Calculated properties

MnCl2(10-14), top Mn atom (originally bonded to 5 Cl) carrying 2 Br (the surface has 2 Cl fewer), 1.58 nm² cell by r2SCAN+rVV10 → Bader charge of the Mn atom 1.37 e, net Bader charge of all ligands -1.30 e, Δz of the Mn atom (positive outward) 0.06 angstrom, smallest bond length linking the manganese atom to the surface 2.41 angstrom, remaining back-bond count of the Mn atom to the surface 3